| formula | symmetry | functional | remark | highest-frequency Γ mode without LO–TO splitting [1/cm] |
|---|---|---|---|---|
| MoTi3NiSi7 | Pmm2 | PET-OMat-S (machine-learned potential) | without LO-TO splitting | 455 |